- cuprite Cu2O, uniaxial strain ε = +3% along [110]: GW (G₀W₀@PBE) calculated band gap 1.01 eV; vs lab value: unstrained Cu2O (Pn-3m): band gap = 2.17 eV
- Ga3In4Sb6As in R3m, no. 160: DFT-PBE calculated band gap 0.00 eV
- Hf3NbSe2Te6 in P3m1, no. 156: vdW-DF2 calculated band gap 0.00 eV
- TaScS2Te2 in P3m1, no. 156: LDA (VWN) calculated band gap 0.00 eV
- InCuGeSe4 in I-4, no. 82, +2% biaxial strain in (001), no Poisson relaxation: GLLB-SC calculated band gap 1.71 eV; vs lab value: unstrained InCuGeSe4 (tetragonal): band gap = 1.3 eV
- GaIn2As3 in P3m1, no. 156, (0001) in-plane biaxial strain of +3%: hybrid DFT (HSE06) (remark: doubtful: the step to a band edge, which was taken from another method's bands, may not hold here) calculated band gap 0.36 eV
- WMoO4 in P-6m2, -1% biaxial strain in the (0001) plane: GW (G₀W₀@PBE) calculated band gap 1.32 eV
- Hg2Cd2S2TeSe in Pm, no. 6, uniaxial strain ε = +2.4% along [001]: hybrid DFT (HSE06) (remark: doubtful: the step to a band edge, which was taken from another method's bands, may not hold here) calculated band gap 0.00 eV
- Co2GeSi in P21: PBE0 (remark: doubtful: the step to a band edge, which was taken from another method's bands, may not hold here) calculated band gap 0.69 eV
- Rh3Li in Imm2, no. 44, +1.6% biaxial strain in (100), no Poisson relaxation: DFT-PBE calculated band gap 0.00 eV
- MoSSe, 2D sheet: HSE06@PBE calculated band gap 2.26 eV
- ThPb in R-3m: DFT-PBEsol calculated band gap 0.00 eV
- TiCo in P-6m2: rSCAN calculated band gap 0.00 eV; vs lab value: TiCo (Pm-3m): band gap = 0 eV (a metal, no gap)
- Si8C3Ge5 in Pm, no. 6, at 8 gigapascals: DFT-PBEsol calculated band gap 0.00 eV
- alpha-BeCl2, uniaxial strain ε = +4.5% along [001]: TPSS calculated band gap 6.90 eV
- CaF2-type CoSi2, (001) in-plane biaxial strain of +0.75%: LDA (VWN) calculated band gap 0.00 eV